First-principles data

Compound  Case  Method  Remark  Result
methylated amorphous SiO2 (a model of SiOCH), with 2.8 Si-CH3 and 1.4 OH per nm², carrying the product of O-H* + Mo(PhEt)2 → O-Mo(PhEt)(PhEt·H)*  reaction Mo(PhEt)(PhEt·H)* + H2 → MoH(PhEt)(PhEt·H)* + H* (with that H on an atom that held the fragment), in-plane cell area 1.45 nm²  HSE06-D3(BJ)//r2SCAN+rVV10  not checked against measurements; a product has no bond to the surface, and might desorb; one patch of a glass that a learned potential made; other bonds change too; the precursor's own reaction is doubtful; the slab may have a lower form  E(adsorbed products) − E(separated reactants) -0.37 eV
a-HfO2 (6.7 OH/nm²)  reaction [C6H4N3]* + Hf(NMe2)4 → NMe2* + [C6H4N3]Hf(NMe2)3* (Hf(NMe2)4 = tetrakis(dimethylamido)hafnium) at a full inhibitor layer of benzotriazole (bound by benzotriazole + OH* → C6H4N3* + H2O; 4.2 per nm²), in-plane cell area 1.19 nm²  rev-vdW-DF2//r2SCAN+rVV10  not checked against measurements; a product has no bond to the surface, and might desorb; one patch of a glass that a learned potential made  E(adsorbed products) − E(separated reactants) -0.45 eV
clean Cu(111)  reaction SiH3(NSi2H6) → SiH3* + NSi2H6* at a full inhibitor layer of butanethiol (bound by BuSH → C4H9S* + ½ H2; 6.1 per nm²), less one molecule per cell,, in-plane cell area 1.48 nm²  optB88-vdW//r2SCAN+rVV10  not checked against measurements; includes a rearrangement of the surface; other bonds change too; the inhibitors move aside, over an unknown barrier  E(adsorbed products) − E(separated reactants) 1.40 eV
amorphous MoO3 with 4.1 OH per nm² (a model of molybdenum's native oxide)  reaction Mo(C6H6)2 → C12H11Mo* + H* (by C-H scission, and then H2O leaves to the gas, taking the surface's OH with it), 1.46 nm² cell  rev-vdW-DF2//r2SCAN+rVV10  not checked against measurements; a structure isn't fully relaxed; one patch of a glass that a learned potential made; other bonds change too  annealed-surface reaction energy, separated reactants to separated products -0.44 eV
clean Ru(0001)  reaction C6H18NSi2* + H2 → SiMe3(NHSiMe3) + H* at a full inhibitor layer of hexamethyldisilazane (bound by SiMe3(NHSiMe3) → Si2C6H18N* + ½ H2; 1.9 per nm²), in-plane cell area 1.57 nm²  RPBE//r2SCAN+rVV10  r2SCAN+rVV10 missed its lab check on layers' densities and losses  E(adsorbed products) − E(separated reactants) -0.80 eV; net reaction energy with reactants and products at infinite separation -1.81 eV; energy required to desorb the gaseous product -1.01 eV
clean TiN(100)  reaction Mn(EtCp)2 → C14H17Mn* + H* (by C-H scission, on the surface's metal atoms; Mn(EtCp)2 = bis(ethylcyclopentadienyl)manganese), in-plane cell area 1.16 nm²  rev-vdW-DF2//r2SCAN+rVV10  not checked against measurements; the gas's spin state is unsure; the product is barely a minimum  E(adsorbed products) − E(separated reactants) -2.04 eV
clean W(110)  reaction MoCl5 → MoCl4* + Cl* at a full inhibitor layer of octylphosphonic acid (bound by OctPO3H2 → PC8H18O3* + ½ H2; 5.4 per nm²), less one molecule per cell,, in-plane cell area 1.48 nm²  rev-vdW-DF2//r2SCAN+rVV10  not checked against measurements; includes a rearrangement of the surface; other bonds change too; the inhibitors move aside, over an unknown barrier; the reference layer relaxed to a lower form  E(adsorbed products) − E(separated reactants) -3.01 eV
hydroxylated (0001) face of hexagonal La2O3 at an areal OH density of 10.0 nm⁻²  reaction Ru(tmm)(CO)3 → RuC7H6O3* (in which the surface's O-H bond parts; Ru(tmm)(CO)3 = tricarbonyl(trimethylenemethane)ruthenium), in-plane cell area 1.20 nm²  optB88-vdW//r2SCAN+rVV10  not checked against measurements; the slab has a lower form; the surface has many forms, and lower ones may exist  E(adsorbed products) − E(separated reactants) -1.17 eV